Formula  Case  Method  Remark  Result
amorphous oxide with a metal composition of In:Ga:Zn = 1:3:2  O atom (of those within 4 Å) whose 1s level changes most at an O vacancy holding two H (charge 0)  LAK on r2SCAN geometries  such values missed their lab check; a learned potential made the glass; some sites aren't minima in HSE06; some sites include a lasting rearrangement of the glass  size of the quadrupole coupling C_Q of ¹⁷O (mean over 6 sites) 3.94 MHz; size of the quadrupole coupling C_Q of ¹⁷O (lowest of 6 sites) 2.56 MHz; size of the quadrupole coupling C_Q of ¹⁷O (highest of 6 sites) 5.15 MHz; scatter (1σ) of the size of the quadrupole coupling C_Q of ¹⁷O (over 6 sites) 0.95 MHz
amorphous In-Ga-Zn oxide (In:Ga:Zn = 4:1:1)  O atom (of those within 4 Å) whose 1s level changes most at an O vacancy (charge 0)  r2SCAN  such values missed their lab check; a learned potential made the glass; some sites may ionize in a larger cell; some sites aren't minima in HSE06; some sites include a lasting rearrangement of the glass  size of the quadrupole coupling C_Q of ¹⁷O (mean over 12 sites) 3.54 MHz; size of the quadrupole coupling C_Q of ¹⁷O (lowest of 12 sites) 0.96 MHz; size of the quadrupole coupling C_Q of ¹⁷O (highest of 12 sites) 5.78 MHz; scatter (1σ) of the size of the quadrupole coupling C_Q of ¹⁷O (over 12 sites) 1.48 MHz
amorphous InGaZnO4 of low density (5.53 g/cm³)  O atom (of those within 4 Å) whose 1s level changes most at an O vacancy holding one H (charge -1; with two electrons trapped on metals)  HSE06 on r2SCAN geometries  such values missed their lab check; a learned potential made the glass; some sites may ionize in a larger cell; some sites aren't minima in HSE06; some sites include a lasting rearrangement of the glass; most sites are probably less stable than at charge +1  size of the quadrupole coupling C_Q of ¹⁷O (mean over the 3 sites where it's bonded to 1 In, 1 Ga and 2 Zn) 2.67 MHz
amorphous In-Ga-O with In:Ga = 1:1  O atom (of those within 4 Å) whose 1s level changes most at an O vacancy holding one H (charge +1)  HSE06 on r2SCAN geometries  such values missed their lab check; a learned potential made the glass; some sites include a lasting rearrangement of the glass  size of the quadrupole coupling C_Q of ¹⁷O (mean over 12 sites) 4.09 MHz; size of the quadrupole coupling C_Q of ¹⁷O (lowest of 12 sites) 1.68 MHz; size of the quadrupole coupling C_Q of ¹⁷O (highest of 12 sites) 6.21 MHz; scatter (1σ) of the size of the quadrupole coupling C_Q of ¹⁷O (over 12 sites) 1.63 MHz